First-principles data

one Ir atom filling a single Si vacancy in the uppermost plane of the Co/Si-terminated CoSi (100) facet by r²SCAN+rVV10 on rescaled rev-vdW-DF2 geometries (remark: the same calculation in rev-vdW-DF2 missed its lab check on pure metals; the slab may have a lower magnetic state; the clean slab may be magnetic) -> Ir_Si defect formation energy with chemical potentials from solid Ir and solid Si 2.16 eV
Ir in place of one Ni atom 1.4 Å below the Al-terminated NiAl(100) surface by rev-vdW-DF2 (remark: this method missed its lab check on pure metals; the clean slab may be magnetic) -> reaction energy for substituting Ir for Ni, consuming solid Ir and forming ferromagnetic solid Ni -0.54 eV
CoSi2(110) slab with one Hf atom substituted at the Co site 3.8 Å below its Co/Si-terminated surface, Hf relaxes off the site by rev-vdW-DF2 (remark: this method missed its lab check on pure metals) -> reaction energy for substituting Hf for Co, consuming solid Hf and forming ferromagnetic solid Co 2.35 eV
V on Ta's site in amorphous Ta50N32O18, mean over sites by PBEsol on r²SCAN geometries (remark: not checked against measurements; a learned potential made the glass) -> substitution energy relative to bulk V and bulk Ta -0.25 eV
substitutional Nb on one Si site 4.1 Å below the Si-terminated NbSi2(10-12) surface by rev-vdW-DF2 (remark: this method missed its lab check on pure metals) -> Nb_Si defect formation energy with chemical potentials from solid Nb and solid Si 1.85 eV
Zr-substituted hexagonal MoSi2(10-11) (one Mo site, 2.4 Å below the Si-terminated surface) by r²SCAN+rVV10 on rescaled rev-vdW-DF2 geometries (remark: the same calculation in rev-vdW-DF2 missed its lab check on pure metals) -> Zr_Mo defect formation energy with chemical potentials from solid Zr and solid Mo 0.37 eV, impurity segregation energy, E(this site) − E(same site type 4.6 Å deep) 0.07 eV
TiSi(210) slab with one Ga atom substituted at the Si site 5.0 Å below its Si/Ti-terminated surface, axes b < c < a by BEEF-vdW on rescaled rev-vdW-DF2 geometries (remark: the same calculation in rev-vdW-DF2 missed its lab check on pure metals) -> E_subst for Ga replacing Si, with μ(Ga) = E(GaH3, gas) − (3/2)E(H2, gas) and μ(Si) = E(solid Si) per atom -0.65 eV
Mg in place of one Ni atom 5.2 Å below the ferromagnetic Ni(100) surface by BEEF-vdW on rescaled rev-vdW-DF2 geometries (remark: the same calculation in rev-vdW-DF2 missed its lab check on pure metals) -> reaction energy for substituting Mg for Ni, consuming solid Mg and forming ferromagnetic solid Ni -0.21 eV
substitutional manganese impurity on a host site 3.9 Å below the stepped (10-15) face of ruthenium by RPBE on rescaled rev-vdW-DF2 geometries (remark: the same calculation in rev-vdW-DF2 missed its lab check on pure metals) -> formation energy of substitutional Mn with respect to an isolated Mn atom and elemental solid Ru -3.25 eV
Ta-site Pd in amorphous Ta39Al14N47, mean over sites by RPBE on r²SCAN geometries (remark: not checked against measurements; a learned potential made the glass) -> substitution energy relative to bulk Pd and bulk Ta 1.28 eV
one substitutional In at a first-layer N site on TiN(100), In relaxes off the site by rev-vdW-DF2 (remark: this method missed its lab check on pure metals; run without spin, though it may be magnetic) -> In-for-N substitution energy relative to gas-phase InH3 less 3/2 H2 (In source) and gas-phase NH3 less 3/2 H2 (N sink) 0.37 eV
Rh substituting for one Pd atom in the first layer of the Pd(100) surface by BEEF-vdW on rescaled rev-vdW-DF2 geometries (remark: the same calculation in rev-vdW-DF2 missed its lab check on pure metals) -> Rh_Pd defect formation energy with chemical potentials from solid Rh and solid Pd 0.64 eV, impurity segregation energy, E(this site) − E(same site type 3.9 Å deep) 0.37 eV